Simulation summary

* adsorbed PH3 on Ni–Si-terminated NiSi(010) (lattice constants ordered b < a < c): RPBE//rev-vdW-DF2 (remark: the same calculation in rev-vdW-DF2 missed its lab check) binding energy to the surface (negative if bound) -0.51 eV
* surface-bound HCl on silicon-terminated C54-TiSi2(111): optB88-vdW//rev-vdW-DF2 (remark: the same calculation in rev-vdW-DF2 missed its lab check) binding energy to the surface (negative if bound) -0.26 eV
* adsorbed CF on an unsupported MoS2 monolayer, not dissociated, surface concentration 0.72E14 cm-2: RPBE-D3//r2SCAN+rVV10 (remark: not checked against measurements) ΔE_ads (negative means binding) -0.57 eV
* Hf(OEt)4 adsorbed on Ru(0001), with a full layer of H in fcc hollows, coverage 0.63 per nm², intact: r2SCAN+rVV10 (remark: not checked against measurements; counts from the monomer, though the vapour can be largely dimers; at best metastable, as a reacted form is lower in r2SCAN+rVV10) ΔE_ads (negative means binding) -1.07 eV
* OH adsorbed on hydroxylated bixbyite Y2O3(111), with 3.1 bridging OH per nm², not dissociated, surface concentration 0.52E14 cm-2: r2SCAN+rVV10 (remark: not checked against measurements; the gap nearly closes, so it's sensitive to the cell and method) ΔE_ads (negative means binding) -1.85 eV
* Mo(NMe2)4 adsorbed on bare RuO2(110), not dissociated, surface concentration 0.85E14 cm-2: rev-vdW-DF2 (remark: the same calculation in r2SCAN+rVV10 missed its lab check; at best metastable, as a reacted form is lower in r2SCAN+rVV10) ΔE_ads (negative means binding) -4.24 eV
* SiBr3I surface species on a NbSi2(10-12) slab with silicon termination: RPBE//rev-vdW-DF2 (remark: the same calculation in rev-vdW-DF2 missed its lab check) binding energy to the surface (negative if bound) 0.31 eV, formation energy (gas-phase reference states: HBr, SiH4, HI, H2) -2.24 eV
* AlMe3 adsorbed on bare TiN(111), ending in Ti, coverage 1.08 per nm², intact: rev-vdW-DF2 (remark: the same calculation in r2SCAN+rVV10 missed its lab check; may include a change of the slab's magnetic state; counts from the monomer, though the vapour can be largely dimers; at best metastable, as a reacted form is lower in r2SCAN+rVV10) ΔE_ads (negative means binding) -2.98 eV